Computed values

PBEsol ΔSCF on r2SCAN+rVV10 geometries gives a surface O atom (bonded to O and 3 Hf; 4.6 Å below the adsorbate-free surface's top heavy atom; one of 2 alike) beside reacted XeF2 (split into Xe (with no bond to the surface) and 2 × F (on Hf)) on amorphous HfO2 with 6.7 OH per nm² (coverage 0.84 per nm²) (remark: its lab check passed, but had no case like this; one small patch, and a learned potential made the glass; other products may be lower; less sure, as electrons probably drifted into a level that the hole pulls down) a binding energy Eb of the oxygen 1s level with respect to the vacuum level of the surface without adsorbates (calibrated to one measured line) of 536.83 eV and a XPS chemical shift of O 1s from the substrate component of 2.32 eV.

r2SCAN ΔSCF on r2SCAN+rVV10 geometries predicts that a surface O atom (bonded to Si, and to Si of the adsorbate; 0.1 Å above the adsorbate-free surface's top heavy atom) beside the adsorbed product of the step O-H* + Si2H6 → O-SiH3* + SiH4 on low-cristobalite SiO2 (101) facet terminated by single silanols at 4.9/nm² (at a coverage of 0.61/nm²) (remark: its lab check passed, but had no case like this; the product may have lower forms) has a binding energy Eb of the oxygen 1s level with respect to the vacuum level of the surface without adsorbates (calibrated to one measured line) of 537.97 eV, a XPS chemical shift of O 1s from the substrate component of 0.00 eV, an initial-state term of ΔEB(O 1s) relative to the substrate line of -0.15 eV and a relaxation contribution to the O 1s chemical shift with respect to the substrate peak of 0.15 eV.

r2SCAN ΔSCF on r2SCAN+rVV10 geometries predicts that a surface O atom (bonded to 3 Al, and to Mo of the adsorbate; 0.1 Å below the adsorbate-free surface's top heavy atom) beside the adsorbed product of the step MoF6 → MoF5* + F* on clean α-Al2O3(0001) slab (at a coverage of 0.73/nm²) (remark: its lab check passed, but had no case like this; the product may have lower forms; less sure, as electrons probably drifted into a level that the hole pulls down) has a binding energy Eb of the oxygen 1s level with respect to the vacuum level of the surface without adsorbates (calibrated to one measured line) of 536.07 eV, a XPS chemical shift of O 1s from the substrate component of 0.74 eV and a relaxation contribution to the O 1s chemical shift with respect to the substrate peak of -0.38 eV.